Calculated properties

When a sheet of Zr4S5SeTe2 [Pm] (2 layers) is calculated with HSE06+D3(BJ) (remark: doubtful: this k-mesh is coarse for a metal), the electron affinity χ is 5.01 eV.

We ran SevenNet-l3i5+D3(BJ) (machine-learned potential) on Ba3Sr3TiO8 [C2/m] and found that its enthalpy of formation is -2.76 eV atom⁻¹.

When the (100) surface of Ta2Si [Pnma] (10.1 Å film) is calculated with DFT-LDA (remark: doubtful: it includes the strain energy of another functional's geometry), the surface energy γ is 3.48 J m-2.

When the (10-10) face of ordered Sn0.5Ge0.5 [P63mc] (7.5 Å film, hydrogen-capped) is calculated with DFT-LDA (remark: doubtful: it includes the strain energy of another functional's geometry), the surface energy γ relative to the bulk crystal and gas-phase H2 is 0.333 J m-2.

When substitutional Ba on the La site (Ba_La) in La2Ni2Au [Cmmm] (25% Ba) is calculated with BEEF-vdW, the DOS within ~0.4 eV of EF is 0.775 states/eV per atom.

We ran SevenNet-0 (machine-learned potential) on substitutional O on the As site (O_As) in IrAsTe [P213] (1 in 8) and found that its ΔE_sub is 2.01 eV.

We ran hybrid DFT (HSE06) on the (10-10) face of In3Sb2 [P-3m1] (8.5 Å film) (remark: doubtful) and found that its work function φ is 4.37 eV.

When the (100) surface of Ag3AsS4 [I-42m] (8.4 Å film) is calculated with hybrid DFT (HSE06), the surface energy γ is 0.30 J m-2.

When a neutral Zn interstitial in Rb2CaZn2Se4 [C2/m] (36-atom cell) is calculated with hybrid DFT (HSE06), the computed widest DOS gap near the Fermi level EF is 1.860 eV and the computed ε(lowest unoccupied) − ε(highest occupied) is 1.860 eV.

When the (10-10) surface of CaCuIn [P-62m] (6.4 Å film) is calculated with PET-OMat-S (machine-learned potential), the surface energy γ is 0.77 J m-2.

We ran PET-MAD-S 1.6+D3(BJ) (machine-learned potential) on ZrSeHI [R3m] and found that its lowest zone-center optical phonon frequency (negative if imaginary) is 105.7 cm-1.

We ran DFT (PBEsol) on the (010) face of BaMgAuGa2 [Imm2] (11.4 Å film) and found that its work function φ is 3.44 eV.